Calculated properties

| Compound | System | Method | Remark | Φn (P pointing away from the interface) [eV] | φBn at the interface where P points from the film into the electrode [eV] | Hole barrier height for polarization directed away from the interface [eV] | Hole barrier Φh at the interface with positive bound polarization charge [eV] |
|---|---|---|---|---|---|---|---|
| ferroelectric Pca2_1 Hf0.5Zr0.5O2(111) film sandwiched between Ru(0001) electrodes under short-circuit conditions | 6-cation-layer ordered-alloy film, hcp Ru coherently strained to it, single domain, abrupt interfaces, cubic fluorite as the polarization reference, 1/2 O added at the top contact per cation of the outermost layer, polarized downward | RPBE on r²SCAN+rVV10 geometries | the same calculation in HSE06 missed its lab check | 2.07 | 1.84 | 2.05 | 2.28 |